crystal; system; theory; remark; shortest bond length O-Ir [Å]; longest bond length O-Ir [Å]; bond length O-C (to the adsorbate) [Å]
Ir(111), with a quarter layer of O in fcc hollows (2×2); "surface O atom (bonded to 2 Ir, and to C of the adsorbate; 0.4 Å above the adsorbate-free surface's top heavy atom) beside intact adsorbed CpH, coverage 0.98 per nm²"; r²SCAN+rVV10; a bond of the surface opens; 2.09; 2.21; 1.43